First-principles data

Task: estimate the r2SCAN result for the (100) PbSbO<sub>2</sub>I surface in No. 63 (8.6 Å slab).
Answer: ionisation energy 6.02 eV

Q: What does PBEsol give for TaMoAs4 in P2/m?
A: The mean atomic volume is 17.1 Å3/atom.